Computed values

We ran r2SCAN+rVV10 on SiF4 adsorbed on hydroxylated monoclinic HfO2(-111), with 2.3 terminal OH and 2.3 bridging OH per nm² (coverage 0.76 per nm², intact) and found that its deformation energy of the substrate is 1.77 eV, its adsorbate preparation energy is 4.13 eV, its interaction term of the adsorption energy, with adsorbate and surface in their deformed geometries is -8.19 eV, its nonlocal dispersion component of E$_{ads}$ is -0.37 eV, its adsorption-induced change in zero-point energy is 0.04 eV and its maximum adsorbate vibrational wavenumber (harmonic approximation) is 854 1/cm. We ran r2SCAN on a substitutional nitrogen impurity at the oxygen site adjacent to an aluminum monovacancy (N$_{\mathrm{O}}$–V$_{\mathrm{Al}}$) in theta-Al$_{2}$O$_{3}$ (space group C2/m, no. 12) (ground-state configuration in each charge state) (remark: the supercell may bias an open shell's anisotropy; not checked against measurements) and found that its dΔE_f/dε for (001) in-plane biaxial strain (positive in tension), q = -2, ε$_{F}$ = 0 at the VBM is 137 meV/% and its strain sensitivity of the charged-state formation energy at the VBM, q = -2, uniaxial tensile stress along [100], signed per unit tensile strain is -45 meV/%. We ran r2SCAN on a Zn atom (neighbours O at 1.93, 1.93, 2.02 and 2.06 Å; nearest metal Ga at 2.85 Å; 5.6 Å from the defect) at an O vacancy (charge +1; the missing O was bonded to 1 Ga and 3 Zn; nearest metals Ga at 1.6 Å, Zn at 2.3 Å, Zn at 2.4 Å, Zn at 2.5 Å and Ga at 3.5 Å) in amorphous GaZnO_x (Ga/Zn = 1/2) (remark: not checked against measurements; a learned potential made the glass; the isotropic part lacks core polarization; this form is never the stable one in HSE06) and found that its isotropic value of the ⁶⁷Zn hyperfine A tensor is 8.7 MHz, its zinc-67 principal hyperfine parameter A of smallest magnitude is 8.1 MHz, its ⁶⁷Zn hyperfine principal value (intermediate in magnitude) is 8.3 MHz and its principal value of A(⁶⁷Zn) with the largest magnitude is 9.7 MHz. When the reaction Rh(acac)(CO)2* → Rh(CH3C(O)CHC(CH2)O)(CO)2* + H* on Rh(211) (acac: acetylacetonate) is calculated with rev-vdW-DF2 (remark: this method missed its lab check), the intrinsic activation energy of the surface step, from the adsorbed reactant is 0.53 eV and the transition-state energy relative to the gas-phase reactant is -3.59 eV. We ran r2SCAN+rVV10 on polar orthorhombic (Pca2_1) HfO$_{2}$, La on 6.25% of cation sites, Sc on 6.25% of cation sites, compensating O vacancies on 3.12% of O sites (unstressed, disorder represented by a single Hf$_{28}$La$_{2}$Sc$_{2}$O$_{62}$ quasirandom cell) and found that its average effective coordination number of La is 6.3, its average length of bonds to La is 2.395 Å, its average effective coordination number of Hf is 6.5, its average length of bonds to Hf is 2.125 Å, its average effective coordination number of Sc is 6.8 and its average length of bonds to Sc is 2.165 Å. When the gas-phase protolysis NbF5 + H2O2 → Nb(OOH)F4 + HF is calculated with ωB97M-V//ωB97X-D3(BJ) (remark: this method missed its lab check on transition metals' reaction enthalpies), the enthalpy of reaction at 298 K is 11.0 kJ/mol, the Δ$_{r}$G(100 °C, 1 bar) is 18.7 kJ/mol, the Δ$_{r}$G(200 °C, 1 bar) is 20.5 kJ/mol, the Δ$_{r}$G(300 °C, 1 bar) is 22.2 kJ/mol and the Δ$_{r}$G(400 °C, 1 bar) is 23.8 kJ/mol. When the reaction O-H* + Ru(tmm)(CO)3 → O-Ru(CO)3(tmm·H)* (Ru(tmm)(CO)3 = tricarbonyl(trimethylenemethane)ruthenium) on TiN(111), with a full layer of O in the places of the next N, and H on one O in three (0.93 nm² cell) is calculated with r2SCAN+rVV10 (remark: not checked against measurements), the ΔE, separated reactants → adsorbed products is -0.66 eV. We ran rev-vdW-DF2 on the NbSi$_{2}$(10$\bar{1}$2) slab with one Sn atom substituted at the Nb site 0.7 Å below its Si-terminated surface (Sn does not stay on-site when relaxed) (remark: this method missed its lab check on pure metals) and found that its E$_{f}$(Sn_Nb) with μ_Sn from solid α-Sn and μ_Nb from solid Nb is 1.43 eV and its segregation energy relative to the equivalent site 4.1 Å below the surface (negative if this site is favored) is -3.08 eV. When the reaction benzotriazole → C6H5N3* (with its ring open) on bare tungsten(110) (supercell area of 1.13 nm²) is calculated with RPBE//r2SCAN+rVV10 (remark: not checked against measurements), the ΔE, separated reactants → adsorbed products is -2.31 eV. When L10 TiGa (space group P4/mmm) (r2SCAN structure) is calculated with LAK + Boltzmann transport with a constant mean free path (remark: not checked against measurements), the three-axis average of the transverse orbital MR at a field-mean free path product of 100 T nm is 0.47 %, the three-axis average of the transverse orbital MR at a field-mean free path product of 1000 T nm is 18 %, the ordinary (orbital) longitudinal magnetoresistance averaged over three axes at a field–mean-free-path product of 100 T nm is 0.29 % and the ordinary (orbital) longitudinal magnetoresistance averaged over three axes at a field–mean-free-path product of 1000 T nm is 8.1 %. When the gas-phase reaction HF + SiH(OSiH3)3 → H2 + SiF(OSiH3)3 (second reactant: a molecular model of a hydride; surface modeled: silica) is calculated with ωB97X-D3(BJ), the Δ$_{r}$S(298 K, 1 bar) is -21.4 J/(mol K) and the ΔZPVE from reactants to products is -13.1 kJ/mol. When interstitial Si in wurtzite AlN (space group P63mc) is calculated with DD-RSH-CAM (remark: a lower state may be missing; the guest may have taken a host atom's site; this method missed its lab check), the most positive stable charge is 4 e. When an O atom (bonded to 3 Ga; 3.37 Å from the defect) at an O vacancy holding two H (charge 0; as two H on metals; the missing O was bonded to 3 In; nearest metals In at 2.1 Å, In at 2.1 Å, In at 2.1 Å, Ga at 3.2 Å and Zn at 3.7 Å) in non-crystalline In–Ga–Zn oxide with [In]:[Ga]:[Zn] = 1:2:1 is calculated with r2SCAN (remark: such values missed their lab check; a learned potential made the glass), the C_Q(¹⁷O) is 5.10 MHz and the η$_{Q}$ is 0.23. When an In atom (with a share of the trapped electrons; neighbours O at 2.05, 2.06 and 2.08 Å; nearest metal In at 2.66 Å; 2.49 Å from the defect) at interstitial H (charge -1; as a hydroxyl; nearest metals Zn at 2.2 Å, Zn at 2.3 Å, In at 2.5 Å, Zn at 2.7 Å and Zn at 2.9 Å) in non-crystalline In–Ga–Zn oxide with [In]:[Ga]:[Zn] = 1:1:4 is calculated with r2SCAN ΔSCF (remark: not checked against measurements; a learned potential made the glass; metals trap two of the electrons, and in HSE06 such forms are almost never as stable as charge +1; includes a lasting rearrangement of the glass; without the cell's charged background, about 0.2 eV higher per unit of positive charge), the In 3d binding energy relative to the average for indium in the defect-free film is -0.43 eV. We ran RPBE//rev-vdW-DF2 on the decomposition of surface-bound CH$_{3}$CH$_{2}$O to surface-bound CH$_{3}$CHO and hydrogen adatom on Co(0001) (remark: not checked against measurements) and found that its Δ$_{r}$E for separately adsorbed species is 0.53 eV. We ran rev-vdW-DF2//r2SCAN+rVV10 on the reaction HfCp2Me2 → Hf(C5H5)Me2* + C5H5* (HfCp2Me2 = bis(cyclopentadienyl)dimethylhafnium) on bare C54 TiSi$_{2}$(001) surface (supercell area of 1.57 nm²) (remark: r2SCAN+rVV10 missed its lab check on barriers; other bonds change too; the saddle may be that of another motion; the slab has a lower form) and found that its TS energy relative to separated reactants is -1.09 eV. We ran r2SCAN+rVV10//rev-vdW-DF2 on the reaction CHC(C)OH* → CHC(C)O* + H* on Cu(111) (remark: not checked against measurements) and found that its Δ$_{r}$E for separately adsorbed species is 0.73 eV. When the reaction AsH3(g) → AsH2* + H* (dissociative adsorption) at the two atoms of one dimer (bare Si and bare Si) on clean Si(001)-2x1, one As in the nearest non-bonded like site of the top layer (surface supercell of 2.36 nm²) is calculated with RPBE//r2SCAN+rVV10 (remark: r2SCAN+rVV10 missed its lab check on barriers; a lower path may exist; the adsorbed state is at another site), the ΔE‡ (from the adsorbed state) is 0.58 eV. We ran HSE06 on an interstitial ruthenium atom (Ru$_{\mathrm{i}}$) in c-Si (charge 0, spin 1, about Td symmetry, nucleus: Si with 4 Si at 2.35 to 2.36 Å, 4.52 Å from the atom with the most spin, mean of 12 alike) (remark: the isotropic part lacks core polarization) and found that its eigenvalue of A(²⁹Si) closest to zero is -8.92 MHz, its intermediate-magnitude principal value of the ²⁹Si hyperfine tensor is -9.21 MHz and its ²⁹Si A-tensor eigenvalue of greatest magnitude is -11.7 MHz. When gaseous SbMe2(iPr) (name: isopropyldimethylantimony) is calculated with ωB97X-D3(BJ), the shortest centre–ligand Sb–C bond distance is 2.142 Å, the max. central atom-ligand distance d(Sb-C) is 2.155 Å, the smallest C–Sb–C bond angle is 94 degrees and the largest ∠C–Sb–C is 95 degrees. When a neutral Ga atom interacting with a neutral Rb atom in vacuum (lowest-energy electronic solution found, classical scattering integral over the repulsive part of the pair potential, energy as E$_{CM}$) is calculated with scalar-relativistic r2SCAN (remark: not checked against measurements), the elastic momentum-transfer cross section Q$_{m}$ at 100 eV is 4.25 Å², the elastic momentum-transfer cross section Q$_{m}$ at 300 eV is 2.55 Å², the elastic momentum-transfer cross section Q$_{m}$ at 1000 eV is 1.40 Å² and the elastic momentum-transfer cross section Q$_{m}$ at 3000 eV is 0.734 Å². When gaseous Co(CO)(NO)(CNMe) (name: carbonyl(methyl isocyanide)(nitrosyl)cobalt) is calculated with r2SCAN-D4//ωB97X-D3(BJ) (remark: not checked against measurements; the double hybrid and the other functionals disagree), the adiabatic EA is 1.50 eV. When an O vacancy holding one H in amorphous Ga-Zn oxide (Ga:Zn = 1:5) (charge +1, with H bonded to Zn at 1.67 Å, Zn at 1.68 Å, and 2.89 Å from the nearest O) is calculated with r2SCAN (remark: a learned potential made the glass; this method's wavenumbers just missed their lab check), the highest harmonic wavenumber of H is 1574 1/cm and the Bader charge of the hydrogen atom is -0.43 e. We ran HSE06 on interstitial O$_{2}$ in an amorphous In–Ga–Zn oxide with atomic ratio In:Ga:Zn = 3:1:2 (at a site next to a void, relaxing in charge state 0 to triplet O$_{2}$ with one O–Zn bond of 2.45 Å and the other O not bonded to any metal, Fermi level at the CBM, relative to O$_{2}$ gas) (remark: a learned potential made the glass; not checked against measurements, and a related check on crystals missed; without dispersion; one site in one model; includes a lasting rearrangement of the glass) and found that its E^f (q = -1) is 0.97 eV.